crystal & symmetry & case & functional & remark & result \\
\hline
Co & P63/mmc & in tension along [10-11], other stresses relaxed & DFT (PBEsol) & - & spacing of the Co-Co neighbours stretched most by the load at 0% strain in tension 2.439 Å; spacing of the Co-Co neighbours stretched most by the load at 1% strain in tension 2.459 Å; spacing of the Co-Co neighbours stretched most by the load at 2.5% strain in tension 2.490 Å; spacing of the Co-Co neighbours stretched most by the load at 5% strain in tension 2.549 Å; spacing of the Co-Co neighbours stretched most by the load at 6.2% strain in tension 2.588 Å; spacing of the Co-Co neighbours stretched most by the load at 7.5% strain in tension 2.659 Å \\
cobalt aluminide & #221 & under equibiaxial tensile strain in the (110) plane, relaxed along the normal & DFT (r2SCAN) & run without spin, though a magnetic state lies lower at the highest stress & d(Co–Co) of the most stretched bond at a biaxial strain of 10% 3.102 Å; d(Co–Co) of the most stretched bond at a biaxial strain of 12% 3.158 Å; d(Co–Co) of the most stretched bond at a biaxial strain of 13.1% 3.189 Å; d(Co–Co) of the most stretched bond at a biaxial strain of 14% 3.215 Å; d(Co–Co) of the most stretched bond at a biaxial strain of 15% 3.243 Å; d(Co–Co) of the most stretched bond at a biaxial strain of 16% 3.271 Å \\